Formula; Symmetry; Case; Functional; Remark; Result; lab value
La2O3; P6/mmm; N substituting for O, 1 in 18; PBE; -; "calculated widest gap near the Fermi level 0.750 eV; calculated gap between filled and empty levels 0.471 eV"; undoped La2O3 (P-3m1): band gap = 6.0 eV (approximate)
MgI2; -; sheet; PBEsol; -; "calculated widest gap near the Fermi level 3.619 eV; calculated gap between filled and empty levels 3.619 eV"; -
β-GaS; P63/mmc; Hg substituting for Ga, 25% Hg; rev-vdW-DF2; doubtful; calculated widest gap near the Fermi level 1.017 eV; undoped GaS (P63/mmc): band gap = 2.5 eV
tetragonal Ba2F2BrCl; P4mm, tetragonal; -; PBE0@PBE; -; "calculated widest gap near the Fermi level 7.124 eV; calculated gap between filled and empty levels 7.124 eV"; -